Calculated properties

Calculations on triclinic ZnFeF5 in P-1, #2 with r2SCAN+U yield a mean Bader atomic volume of zinc of 9.1 Å^3, a mean Bader atomic volume of iron of 7.2 Å^3 and a mean Bader atomic volume of fluorine of 14.3 Å^3.
With r2SCAN+rVV10, we obtain for monoclinic LiScBr4 in P2/m, #10 a mean Bader atomic volume of lithium of 3.8 Å^3, a mean Bader atomic volume of scandium of 10.3 Å^3 and a mean Bader atomic volume of bromine of 36.2 Å^3.
With r2SCAN+rVV10, we obtain for orthorhombic SiSb2 in Pbam, #55 a mean Bader atomic volume of silicon of 21.5 Å^3 and a mean Bader atomic volume of antimony of 33.4 Å^3.
Calculations on Ta2Nb3In in P4/mmm with r²SCAN yield a mean Bader atomic volume of tantalum of 18.9 Å^3, a mean Bader atomic volume of niobium of 17.5 Å^3 and a mean Bader atomic volume of indium of 21.0 Å^3.
With r²SCAN, we obtain for monoclinic Y3Ni4Zn7 in C2/m, #12 a mean Bader atomic volume of yttrium of 15.2 Å^3, a mean Bader atomic volume of nickel of 16.9 Å^3 and a mean Bader atomic volume of zinc of 16.0 Å^3.
Calculations on rhombohedral Ti2IrN in R-3m, #166 with r²SCAN yield a mean Bader atomic volume of titanium of 8.7 Å^3, a mean Bader atomic volume of iridium of 21.2 Å^3 and a mean Bader atomic volume of nitrogen of 10.7 Å^3.
With r²SCAN, we obtain for tetragonal Sr2Pd3AuAl4 in P-4m2, #115 a mean Bader atomic volume of strontium of 18.4 Å^3, a mean Bader atomic volume of palladium of 31.1 Å^3, a mean Bader atomic volume of gold of 29.9 Å^3 and a mean Bader atomic volume of aluminum of 11.0 Å^3.
With r²SCAN, we obtain for orthorhombic Y3Zn9Si2 in Immm, #71 a mean Bader atomic volume of yttrium of 15.8 Å^3, a mean Bader atomic volume of zinc of 17.1 Å^3 and a mean Bader atomic volume of silicon of 20.6 Å^3.
Calculations on rhombohedral Ni2ScAsO6 in R3, #146 with r2SCAN+U yield a mean Bader atomic volume of nickel of 8.9 Å^3, a mean Bader atomic volume of scandium of 8.3 Å^3, a mean Bader atomic volume of arsenic of 6.0 Å^3 and a mean Bader atomic volume of oxygen of 11.5 Å^3.
Calculations on monoclinic Zr6P5 in C2/m, #12 with r²SCAN yield a mean Bader atomic volume of zirconium of 16.1 Å^3 and a mean Bader atomic volume of phosphorus of 24.0 Å^3.
Calculations on cubic Ti6In2O in Fm-3m, #225 with r²SCAN yield a mean Bader atomic volume of titanium of 13.3 Å^3, a mean Bader atomic volume of indium of 26.9 Å^3 and a mean Bader atomic volume of oxygen of 10.9 Å^3.
Calculations on monoclinic Na4CdPt3O8 in C2/m, #12 with r²SCAN yield a mean Bader atomic volume of sodium of 8.1 Å^3, a mean Bader atomic volume of cadmium of 15.8 Å^3, a mean Bader atomic volume of platinum of 15.2 Å^3 and a mean Bader atomic volume of oxygen of 12.7 Å^3.
Calculations on monoclinic Y5HfSb6 in C2/m, #12 with r2SCAN+rVV10 yield a mean Bader atomic volume of yttrium of 16.7 Å^3, a mean Bader atomic volume of hafnium of 16.7 Å^3 and a mean Bader atomic volume of antimony of 40.1 Å^3.
With r²SCAN, we obtain for monoclinic LaMoO4Cl (lanthanum chloromolybdate) in P2_1/c, #14 a mean Bader atomic volume of lanthanum of 18.4 Å^3, a mean Bader atomic volume of molybdenum of 9.9 Å^3, a mean Bader atomic volume of oxygen of 14.2 Å^3 and a mean Bader atomic volume of chlorine of 27.6 Å^3.
Calculations on tetragonal Sr2Rh4AgSn3 in P-4m2, #115 with r²SCAN yield a mean Bader atomic volume of strontium of 18.7 Å^3, a mean Bader atomic volume of rhodium of 23.3 Å^3, a mean Bader atomic volume of silver of 20.3 Å^3 and a mean Bader atomic volume of tin of 22.2 Å^3.
With r2SCAN+rVV10, we obtain for monoclinic RbSrTaSe4 in P2_1/m, #11 a mean Bader atomic volume of rubidium of 29.0 Å^3, a mean Bader atomic volume of strontium of 20.0 Å^3, a mean Bader atomic volume of tantalum of 15.8 Å^3 and a mean Bader atomic volume of selenium of 40.3 Å^3.
With r²SCAN, we obtain for tetragonal Cu3In in I4/mmm, #139 a mean Bader atomic volume of copper of 13.0 Å^3 and a mean Bader atomic volume of indium of 16.1 Å^3.
Calculations on monoclinic Ba2SrUO6 in P2_1/c, #14 with r²SCAN yield a mean Bader atomic volume of barium of 24.6 Å^3, a mean Bader atomic volume of strontium of 16.3 Å^3, a mean Bader atomic volume of uranium of 14.0 Å^3 and a mean Bader atomic volume of oxygen of 15.8 Å^3.
With r²SCAN, we obtain for rhombohedral Cs2ScTe3O12 in R-3m, #166 a mean Bader atomic volume of cesium of 35.0 Å^3, a mean Bader atomic volume of scandium of 8.3 Å^3, a mean Bader atomic volume of tellurium of 8.4 Å^3 and a mean Bader atomic volume of oxygen of 14.5 Å^3.
With r²SCAN, we obtain for monoclinic In8Ga2Sn in C2/m, #12 a mean Bader atomic volume of indium of 25.8 Å^3, a mean Bader atomic volume of gallium of 21.5 Å^3 and a mean Bader atomic volume of tin of 29.8 Å^3.
Calculations on tetragonal Ta2Nb5Sn in I4/mmm, #139 with r²SCAN yield a mean Bader atomic volume of tantalum of 18.5 Å^3, a mean Bader atomic volume of niobium of 17.6 Å^3 and a mean Bader atomic volume of tin of 22.9 Å^3.
With r²SCAN, we obtain for Ta6Cr5Fe in Immm a mean Bader atomic volume of tantalum of 15.8 Å^3, a mean Bader atomic volume of chromium of 13.2 Å^3 and a mean Bader atomic volume of iron of 14.9 Å^3.
With r²SCAN, we obtain for monoclinic Sr2MnN2 in C2/m, #12 a mean Bader atomic volume of strontium of 19.0 Å^3, a mean Bader atomic volume of manganese of 17.8 Å^3 and a mean Bader atomic volume of nitrogen of 17.6 Å^3.
With r2SCAN+rVV10, we obtain for SrCd2As2 in P-3m1 a mean Bader atomic volume of strontium of 19.5 Å^3, a mean Bader atomic volume of cadmium of 21.8 Å^3 and a mean Bader atomic volume of arsenic of 32.0 Å^3.